First-principles data

Crystal; Symmetry; Case; Functional; Result
AlGa3O6 (aluminum gallium oxide); R3, no. 146; biaxially strained by -1% in the (0001) plane; PBE+D3; volume 9.5 Å³/atom
Mg4SnGeSi2N8; P1; -; PET-OMAD-S (machine-learned potential); "G_H 83.80 GPa; VRH Young's modulus 212.6 GPa; Poisson's ratio (Hill) 0.269; longitudinal acoustic velocity (polycrystalline average) 8.094 km/s; S-wave velocity of the polycrystalline material 4.552 km/s; Debye temperature from elastic wave velocities 663.8 K"